Simulation summary

When VZnO3 (No. 2) is calculated with r2SCAN+U, the isochoric specific heat at 298 K is 0.571 J/(g K). We ran r2SCAN meta-GGA on Y3O3Se (No. 148) and found that its isochoric specific heat at 298 K is 0.377 J/(g K). We ran r2SCAN meta-GGA on Zr2YF11 (No. 72) and found that its isochoric specific heat at 298 K is 0.610 J/(g K). We ran r2SCAN+U on Fe3B7O14 (No. 9) and found that its isochoric specific heat at 298 K is 0.678 J/(g K).